{"compound": "Cs4ZrO4", "space_group": "P21/c", "method": "r2SCAN+rVV10", "root mean square displacement (RMSD) of Cs along the crystallographic a axis at 298 K [Å]": 0.148, "root mean square displacement (RMSD) of Cs along the crystallographic b axis at 298 K [Å]": 0.160, "rms thermal displacement of Cs atoms parallel to c at 298 K [Å]": 0.146, "root mean square displacement (RMSD) of Zr along the crystallographic a axis at 298 K [Å]": 0.113, "root mean square displacement (RMSD) of Zr along the crystallographic b axis at 298 K [Å]": 0.126, "rms thermal displacement of Zr atoms parallel to c at 298 K [Å]": 0.114}